Crystal & Space group & System & Theory & Remark & N(E) within ~0.2 eV of E$_F$ [states/eV per atom] \\
\hline
Sc$_3$Ru$_2$Ga (101) surface & P4/mmm, #123 & 12.2 Å film & GGA-PBEsol & - & 0.612 \\
Au2Ag3 & - & (100) film, about 10 Å thick, with Cu for the outermost Ag & HSE & doubtful & 0.223 \\
MgScIr$_2$Ga$_2$ & - & (11-20)-oriented slab, about 9 Å thick, with In for the outermost Ga & r²SCAN & doubtful & 0.340 \\
CaMgAu2 & R-3m & (10-10) surface, 9.4 Å film & GGA-PBEsol & - & 0.422 \\
Mg$_3$Pd$_3$Ga$_2$ (110) surface & Cmcm, #63 & 7.7 Å film & r2SCAN+rVV10 & - & 0.396 \\
Rh$_8$Pt & I4/mmm, #139 & - & HSE & - & 0.941 \\
WC-type hafnium monosulfide (11-20) surface & - & 8.4 Å film & WC & - & 0.669 \\
Sr$_2$Pd$_2$In$_3$ (001) surface & C2/m, #12 & 20.9 Å film & GGA-PBEsol & - & 0.526 \\